Calculated properties

wurtzite GaAs, (0001) in-plane biaxial strain of -0.75%; DFT-PBEsol; strain energy: 1.410 meV per atom; ⟨σ$_∥$⟩ (tension positive): -1.278 GPa
InVO$_4$ (I4$_1$/a), +0.75% [110] uniaxial strain; DFT-PBEsol; strain energy: 0.166 meV per atom; uniaxial normal stress (compression negative): 0.734 GPa
KMoS$_2$ (P$\bar{1}$), +2% strain along [100], no Poisson relaxation; DFT-PBE; strain energy: 3.533 meV per atom; uniaxial normal stress (compression negative): 2.776 GPa
RuCo$_3$Si$_4$ (R3), (0001) in-plane biaxial strain of +1%; MACE-MPA-0 (machine-learned potential); strain energy: 2.816 meV per atom; ⟨σ$_∥$⟩ (tension positive): 3.884 GPa